Computed values

Task: estimate the ωB97X-D3(BJ) result for the reaction TiCl4(g) + Si2Cl6(g) → Ti(SiCl3)Cl3(g) + SiCl4(g).
Answer: activation entropy at 298 K and 1 bar relative to the separated reactants on the singlet surface -187.0 J/(mol K) and zero-point energy of the singlet transition state relative to the separated reactants 1.6 kJ mol⁻¹

Task: estimate the DD-PBE0 on HSE06 geometries result for a Si atom occupying a Ga lattice site complexed with a Ga-site vacancy in hexagonal gallium nitride (charge 0, spin 1, about C1 symmetry, nucleus: N with 3 Ga at 1.91 to 1.93 Å, 3.6 Å from the atom with the most spin) (remark: the ground state is unsure).
Answer: isotropic part of the nitrogen-14 hyperfine tensor 16.9 MHz, dipolar hyperfine coupling T of ¹⁴N (A∥ = A_iso + 2T) 18.6 MHz, e²Qq/h (¹⁴N) 3.90 MHz and local spin population from Voronoi analysis 0.814 electrons

Task: estimate the r²SCAN result for polar orthorhombic (Pca21) Hf0.5Zr0.5O2 with Pb on 3.12% of the cation sites and compensating vacancies on 1.56% of the O sites (stress-free, one quasi-random Zr16Hf15PbO63 cell, uniform polarization reversal with oxygen crossing the cation planes, through Pbcm) (remark: not checked against measurements).
Answer: polarization switching barrier 153.9 meV per formula unit, energy of the polarization-reversed state with respect to the starting state, for a fixed dopant arrangement 1.1 meV per formula unit and ferroelectric polarization Ps along c, half of the total reversal 2P_s 66.8 μC/cm²

Q: What does optB86b-vdW on r2SCAN geometries give for Ti impurity in tungsten (W) in Im-3m, no. 229 (remark: the same calculation in r2SCAN missed its lab check on differences between solutes)?
A: The equilibrium Ea for diffusion via vacancies, from the ground-state site is 5.17 eV.

Task: estimate the r²SCAN result for the (31-41) twin boundary in hcp Zr (remark: not checked against measurements; r2SCAN puts another bulk phase lower; a lower structure may exist; may depend on the cell's size; the boundary is a wide layer).
Answer: W_sep 3.10 J m-2

Task: estimate the optB88-vdW//rev-vdW-DF2 result for the reaction Ru(acac)(CO)2* → Ru(acac)(CO)* + CO* on Al-terminated RuAl(100) (acac: acetylacetonate) (remark: this method puts whole depositions too far uphill).
Answer: ΔE_rxn (species adsorbed separately) 0.78 eV

Task: estimate the B2GP-PLYP-D3(BJ)//ωB97X-D3(BJ) result for the gas-phase electron-impact dissociative ionization SF2Cl + e⁻ → F⁺ + SFCl + 2e⁻ (remark: not checked against measurements).
Answer: thermochemical onset at 0 K 19.45 eV

Task: estimate the RPBE//rev-vdW-DF2 result for an adlayer of atomic P on Ni-terminated δ-Ni2Si(100) (axes b < a < c) (1.05 nm² cell) (remark: not checked against measurements; at best metastable in rev-vdW-DF2).
Answer: ΔEf per adsorbate at 17.2 nm^-2 vs. PH3(g) and H2(g), mean -0.01 eV

Q: What does HSE give for an O atom (bonded to 3 Hf at 2.05 to 2.43 Å; 4.3 Å into the amorphous HfO2 from the interface) in a stack of amorphous HfO2 on amorphous InGaZn4O7 (remark: one small model of the interface)?
A: The ground-state IAO charge of O is -0.80 e.

Q: What does HSE06 on r2SCAN geometries give for a Zn atom (neighbours O at 1.90, 1.93 and 2.04 Å; H at 1.71 Å; nearest metal Zn at 2.79 Å; 1.71 Å from the defect) at interstitial H (charge 0; as H on metal; nearest metals Zn at 1.7 Å, Zn at 1.7 Å, Ga at 2.8 Å, In at 3.1 Å and In at 3.2 Å) in a-InGaZnO4 obtained at a quenching rate of 3 K ps⁻¹ (remark: a learned potential made the glass; the structure isn't a minimum in HSE06; the isotropic part lacks core polarization; this form is never the stable one in HSE06)?
A: The isotropic ⁶⁷Zn hyperfine coupling constant is 3.1 MHz, the zinc-67 principal hyperfine parameter A of smallest magnitude is -0.2 MHz, the zinc-67 principal hyperfine parameter A of intermediate magnitude is -8.7 MHz and the largest-magnitude principal value of the ⁶⁷Zn hyperfine tensor is 18.3 MHz.

Task: estimate the scalar-relativistic r2SCAN result for an isolated neutral Kr–Hg atom pair (lowest electronic state found).
Answer: energy difference ΔE between the second-lowest and lowest electronic configurations found at a separation of 0.35 Å 0.04 eV, energy difference ΔE between the second-lowest and lowest electronic configurations found at a separation of 0.4 Å 0.29 eV, energy difference ΔE between the second-lowest and lowest electronic configurations found at a separation of 0.45 Å 0.71 eV, energy difference ΔE between the second-lowest and lowest electronic configurations found at a separation of 0.5 Å 0.02 eV, energy difference ΔE between the second-lowest and lowest electronic configurations found at a separation of 0.6 Å 0.26 eV and energy difference ΔE between the second-lowest and lowest electronic configurations found at a separation of 0.7 Å 0.13 eV

Task: estimate the ωB97M(2)//PBE0-D3(BJ) result for the gas-phase reaction Zn(tBu)2 → Zn(tBu) + tBu (remark: the same calculation in ωB97M-V missed its lab check).
Answer: BDE at 298 K 245.0 kJ mol⁻¹